Computed values

Formula	System	Theory	Smallest WBI between Ga and a bonded F atom	Largest Ga–F Wiberg bond order	Bond order between gallium and coordinated OH⁻ from Wiberg analysis	Lowest Wiberg index between gallium and an aqua ligand	Highest WBI among the Ga–H2O bonds
aqueous-phase [GaF<sub>2</sub>(OH)(H<sub>2</sub>O)<sub>3</sub>]	singlet with an octahedral ligand arrangement	ωB97M-V/SMD//B3LYP-D4 with no outer waters	0.50	0.51	0.63	0.27	0.31